DFT results

## (0001) surface of β-Si<sub>3</sub>N<sub>4</sub> with 6.0 OH and 6.0 NH groups per square nanometre, reaction O-H* + Mo(NtBu)2(NMe2)2 → O-Mo(NtBu)2(NMe2)* + HNMe2 (Mo(NtBu)2(NMe2)2 = bis(tert-butylimido)bis(dimethylamido)molybdenum), simulation cell cross-section 1.50 nm²
rev-vdW-DF2//r2SCAN+rVV10 results
remark: r2SCAN+rVV10 missed its lab check on barriers; a lower path may exist; the saddle may be that of another motion; the slab has a lower form
energy barrier with respect to the adsorbed state: 0.04 eV
ΔE‡ relative to the separated reactants: -0.94 eV

## a-InGaZnO<sub>4</sub> (cooling rate 270 K/ps), O atom (bonded to 1 In, 1 Ga and 1 Zn at 1.84 to 2.09 Å), melt-quench model no. 1, without defects
r²SCAN results
remark: such values missed their lab check; a learned potential made the glass
¹⁷O NMR quadrupolar coupling parameter C_Q: -5.71 MHz
η (EFG): 0.80

## substrate-free Hf<sub>0.5</sub>Zr<sub>0.5</sub>O<sub>2</sub> film 8 cation layers thick, cut parallel to the (112) plane of the tetragonal P42/nmc crystal, 5 H<sub>2</sub>O adsorbed on each side of the slab per 37 Å² cell, Hf and Zr on alternating planes, indexed to a 3.6 × 3.6 × 5.2 Å bulk cell
r2SCAN+rVV10 results
remark: not checked against measurements; the film left that phase as it relaxed, and what it became depends on the search
surface excess energy per unit area relative to the parent crystal and gaseous H<sub>2</sub>O at 0 K, averaged over both sides: -1.146 J/m2
relative energy (references: bulk monoclinic P21/c and free H<sub>2</sub>O, 0 K): -233.1 meV per cation

## neutral Mn atom interacting with a neutral Xe atom in vacuum, lowest-energy electronic solution found, head-on encounter, energy as E<sub>CM</sub>
scalar-relativistic Hartree-Fock results
remark: not checked against measurements
minimum approach distance at an energy of 1000 eV: 0.623 angstrom
minimum approach distance at an energy of 3000 eV: 0.4447 angstrom

## NiCp2 adsorbed on amorphous Al2O3 with 7.2 OH per nm², intact molecule, surface coverage 0.90 nm^-2
r2SCAN+rVV10 results
remark: one small patch, and a learned potential made the glass; the surface is metastable, as it has a lower form
adsorbate net charge from Bader analysis: 0.02 e
shift in the local vacuum level above the surface upon adsorption: -0.19 eV
adsorbate spin magnetic moment from Hirshfeld partitioning (absolute value): 1.98 μB

## W-W contact between bcc (001) faces with interfacial F at 8.3 at/nm², layers listed bottom to top, close-packed directions aligned
r2SCAN + Landauer transport results
remark: this method missed its lab check on sharp joins of pure metals; an idealized interface; it has moments that may be an artifact
specific resistance: 1.67 fΩ m²
average reflection probability R: 59.6 %
area-normalised Landauer conductance, G/A: 0.3578 ×10¹⁵ S/m²

## Mo((CH3)3CN)(N(CH3)2)2 adsorbed on Mo/N-terminated β-Mo2N(001)
rev-vdW-DF2 results
q<sub>ads</sub> (Bader): -0.75 e
work-function difference between the surface with and without the adsorbate, one adsorbate per 1.62 nm²: -1.00 eV
wavenumber of the stiffest harmonic adsorbate mode: 3014 cm^-1

## zircon-type ZrSiO<sub>4</sub>, point defect V<sub>Si</sub>, charge -3, spin 1/2, about Cs symmetry, nucleus: Zr with 8 O at 2.06 to 2.27 Å, 2.06 Å from the atom with the most spin
HSE results
remark: this charge is never the stable one; the sign means little, as η is near 1
e²qQ/h (⁹¹Zr): 26.8 MHz
quadrupole asymmetry parameter: 0.93

## clean (111) surface of copper, Cl atom (bonded to 3 Cu of the surface) of reacted SiMeCl3 (split into CH3Cl2Si (on Cu) and Cl (on Cu)), 1.14 nm⁻² coverage
r2SCAN ΔSCF on r2SCAN+rVV10 geometries results
remark: its lab check passed, but had no case like this; other products may be lower
Cl 2p3/2 XPS peak position on a Fermi-referenced binding-energy scale calibrated with one measured line: 198.28 eV

## H/4H-SiC(0001) at a coverage of one H on every surface Si site, etch step (*C)3SiH + F2(g) → (*C)2SiHF + *CF (F2 breaking the Si-C back bond), supercell cross-section 0.98 nm²
r2SCAN+rVV10 results
remark: on the hexagonally stacked one of this polytype's two terraces
E<sub>HOMO</sub> − E<sub>vac</sub> of the slab before reaction: -6.14 eV
lowest unoccupied level of the slab relative to the vacuum level before reaction: -3.29 eV

## amorphous indium gallium oxide with an atomic In:Ga ratio of 3:1, O atom (bonded to 3 In and 1 Ga; 3.98 Å from the defect) at interstitial H (charge -1; as H on metal; nearest metals In at 1.8 Å, In at 1.9 Å, Ga at 3.1 Å, In at 3.2 Å and In at 3.4 Å)
HSE06 on r2SCAN geometries results
remark: such values missed their lab check; a learned potential made the glass; usually not the lowest form at this charge; includes a lasting rearrangement of the glass
¹⁷O NMR quadrupolar coupling parameter C_Q: -2.68 MHz

## pristine Si(100) in the p(2×2) buckled-dimer reconstruction after an uptake of 5.1 HCl nm⁻², recoil ejection of SiHCl from the surface, entire SiHCl fragment knocked perpendicularly away from the surface, initially held by 2 Si–Si bonds with its Si atom 1.93 Å lower than the highest atom, lateral cell area 1.18 nm², 0 K
r²SCAN results
remark: this method missed its lab check on differences between elements' cohesive energies
unrelaxed removal energy of neutral SiHCl (all atoms fixed): 4.34 eV

## α-cristobalite SiO2(101) with 4.9 single silanols per nm², reaction O-AlMe2* + H2O → O-AlMe(OH)* + CH4 (co-reactant's ligand exchange; following O-H* + AlMe3 → O-AlMe2* + CH4; the grafted Al is bonded to one O and one OH of the surface), 1.63 nm² cell
ωB97M-V//r2SCAN+rVV10 results
remark: r2SCAN+rVV10 missed its lab check on barriers
activation energy with respect to the adsorbed reactant: 0.99 eV
ΔE<sub>TS</sub> with reactants at infinite separation as reference: 0.10 eV
ΔE‡_rev (adsorbed products): 1.23 eV

## hydroxylated m-ZrO<sub>2</sub>(-111) slab carrying 4.5 bridging OH per nm², reaction O-H* + Ru(tmm)(CO)3 → O-Ru(CO)3(tmm·H)* (Ru(tmm)(CO)3 = tricarbonyl(trimethylenemethane)ruthenium) at a full inhibitor layer of 3-hexyne (bound by hexyne + H* → C6H11*; 3.0 per nm²), simulation cell cross-section 1.33 nm²
ωB97M-V//r2SCAN+rVV10 results
remark: not checked against measurements; a higher saddle may lie on the way
ΔE‡ relative to the separated reactants: 3.35 eV
energy barrier with respect to the adsorbed state: 3.87 eV
inhibitor-induced shift in transition-state energy (inhibited minus uninhibited surface, each at its best site): 2.90 eV

## bare Ru(0001), reaction [C2H5S]* + HfCp(NMe2)3 → NMe2* + [C2H5S]Hf(C5H5)(NMe2)2 (HfCp(NMe2)3 = (cyclopentadienyl)tris(dimethylamido)hafnium) at a full inhibitor layer of ethanethiol (bound by EtSH → C2H5S* + ½ H2; 6.3 per nm²), less one molecule per cell,, 1.57 nm² cell, gas at 10 Pa
transition-state theory on rev-vdW-DF2//r2SCAN+rVV10 results
remark: not checked against measurements; from a constrained structure, not a true saddle; with estimated vibrations
log10 of the first-order rate constant for reaction of the adsorbed species, in s⁻¹, at 250 °C: -34.6

## (01-12) GaF<sub>3</sub> at the fivefold site, vacancy left by removing a top Ga atom (originally bonded to 5 F) and 3 F, 2.01 nm^2 surface supercell
rev-vdW-DF2//r2SCAN+rVV10 results
remark: not checked against measurements
change in energy once the other metal atoms can change sites: -0.34 eV

## gas-phase reaction PI3 + NH3 → PI2(NH2) + HI
ωB97M-V//PBE0-D3(BJ) results
remark: not checked against measurements
ΔH_298K for the reaction: 10.5 kJ mol⁻¹
reaction Gibbs energy, Δ<sub>r</sub>G, at T = 298 K and p = 1 bar: 7 kJ mol⁻¹
reaction Gibbs energy, Δ<sub>r</sub>G, at T = 500 K and p = 1 bar: 4 kJ mol⁻¹
reaction Gibbs energy, Δ<sub>r</sub>G, at T = 700 K and p = 1 bar: -1 kJ mol⁻¹

## gas-phase ion-pair formation e⁻ + Hf(EtCp) → Hf⁺ + EtCp⁻ + e⁻
r2SCAN-D4//ωB97X-D3(BJ) results
remark: not checked against measurements; an atom's spin-orbit lowering may be too small
E<sub>th</sub> (thermochemical, 0 K): 9.17 eV

## pristine (100) surface of TiN, MoOF4 adsorbed on a full inhibitor layer of aniline (bound by aniline → C6H6N* + ½ H2; 4.5 per nm²), less one molecule per cell,, in-plane cell area 1.78 nm², pressure of the gas 10 Pa
transition-state theory on r2SCAN+rVV10 results
remark: not checked against measurements; with estimated vibrations
common logarithm of the fraction of sites occupied by the intact molecule at equilibrium at 400 °C, disregarding reactions: 0.0

## Al,Ti-codoped polar orthorhombic (Pca2_1) ZrO<sub>2</sub> with Al on 12.5% and Ti on 6.25% of the cation sites and compensating vacancies on 3.12% of the O sites, fully relaxed, one Zr<sub>26</sub>Al<sub>4</sub>Ti<sub>2</sub>O<sub>62</sub> special quasirandom structure (SQS), single-domain, x_1 along the long axis and x_3 along P, with P referenced to fluorite
r2SCAN+rVV10 results
remark: not checked against measurements
elastic stiffness coefficient c11 (Voigt notation): 267 GPa
elastic stiffness coefficient c22 (Voigt notation): 339 GPa
elastic stiffness coefficient c33 (Voigt notation): 320 GPa
elastic stiffness coefficient c23 (Voigt notation): 116 GPa
elastic stiffness coefficient c13 (Voigt notation): 68 GPa
elastic stiffness coefficient c12 (Voigt notation): 116 GPa

## MeOH adsorbed on Ge(100)-(2×1), with one H on each dimer atom, intact molecule, surface coverage 0.78 nm^-2
RPBE-D3//r2SCAN+rVV10 results
remark: not checked against measurements
adsorption energy (negative if bound): -0.25 eV

## an O vacancy with added F near the interface of amorphous Al2O3 on β-Ga2O3(-201), 1.1 Å into the amorphous Al2O3 from interface 1
HISS results
remark: one site in one model; a lower structure may be missing; not checked against measurements
binding energy (positive if bound) relative to a free F atom (Fermi level at the VBM of β-Ga2O3): 2.89 eV
binding energy (positive if bound) relative to a free F atom (Fermi level at mid-gap of β-Ga2O3): 5.56 eV

## gas-phase dissociative ionization e⁻ + Ir(acac)(chd) → Ir(chd)⁺ + acac + 2 e⁻, acac: acetylacetonato, chd: 1,3-cyclohexadiene
B2GP-PLYP-D3(BJ)//ωB97X-D3(BJ) results
remark: not checked against measurements
E<sub>th</sub> (thermochemical, 0 K): 11.38 eV

## a-InGaZnO (In:Ga:Zn = 2:2:1), Ga atom (bonded to 4 O; 2.72 Å from the defect) at interstitial H (charge -1; as a hydroxyl; nearest metals In at 2.6 Å, Ga at 2.7 Å, In at 2.8 Å, In at 2.9 Å and In at 2.9 Å)
r²SCAN results
remark: such values missed their lab check; a learned potential made the glass; the structure isn't a minimum in HSE06; metals trap two of the electrons, and in HSE06 such forms are almost never as stable as charge +1; includes a lasting rearrangement of the glass
C_Q (e²qQ/h) of ⁷¹Ga: 11.6 MHz
η (EFG): 0.23